| Compound | Symmetry | Case | Functional | Remark | Result |
|---|---|---|---|---|---|
| PdCo2IrGe2 | P-6m2 | - | DFT-LDA | - | density of states within about 0.2 eV of the Fermi level 1.050 states/eV per atom; spin polarisation near the Fermi level -40.10 %; largest spin moment on one atom 0.853 μB |
| CdFe4P4S | I4/mmm | - | DFT (PBEsol) | - | density 4.766 g/cm³; mean distance to the nearest neighbour 2.174 Å; lattice constant a 8.709 Å; lattice constant c 4.518 Å; mean distance from the Fe site to its 5 nearest neighbours 2.300 Å |
| pyrite-type MgTe2 | Pa-3 | +0.75% (111) biaxial strain | DFT-LDA | - | lowest optical phonon at the zone centre (negative if imaginary) 52.40 cm⁻¹ |
| 1T-HfSe2 | - | +1.6% (0001) biaxial strain | PET-OMAD-S+D3(BJ) (machine-learned potential) | without LO-TO splitting | top optical phonon 217 cm⁻¹ |